formula & system & functional & remark & ΔE_ads for the molecularly adsorbed state (negative = stable) [eV] \\
\hline
SiOCH, modeled as methylated amorphous SiO₂ with 2.8 Si-CH₃ and 1.4 OH per nm² & NH3 adsorbed on a full inhibitor layer of (dimethylamino)trimethylsilane (bound by SiMe3(NMe2) + H* → SiC3H9* + C2H7N; 0.7 per nm²), 1.45 nm² cell & HSE06-D3(BJ)//r2SCAN+rVV10 & r2SCAN+rVV10 missed its lab check on layers' densities and losses; one patch of a glass that a learned potential made; the slab may have a lower form & -0.37 \\
a-Si₃N₄ slab terminated by NH₂ (4.3 nm⁻²) and NH (4.3 nm⁻²) & (1,3-cyclohexadiene)(p-cymene)ruthenium adsorbed on a full inhibitor layer of acetylacetone (enol) (bound by Hacac + NH2* → C5H7O2* + NH3; 3.4 per nm²), less one molecule per cell,, 1.16 nm² cell & HSE06-D3(BJ)//r2SCAN+rVV10 & not checked against measurements; crowded by its periodic images; one patch of a glass that a learned potential made; the slab has a lower form & -0.82 \\
clean W(110) surface & tetrakis(ethylmethylamido)hafnium adsorbed on a full inhibitor layer of butanethiol (bound by BuSH → C4H9* + S* + ½ H2; 2.7 per nm²), less one molecule per cell,, 1.48 nm² cell & r2SCAN+rVV10 & not checked against measurements & -1.27 \\